BaSrRu2O6 (Amm2) by GGA-PBEsol → ΔHf -1.81 eV atom⁻¹